| Crystal | Space group | Case | Functional | Remark | Energy of formation [eV] |
|---|---|---|---|---|---|
| ScTaCr4 | F-43m, cubic | neutral Sc vacancy defect, relative to the pure elements, supercell of 24 atoms | HSE06 | doubtful: it includes the strain energy of another functional's geometry | 5.8 |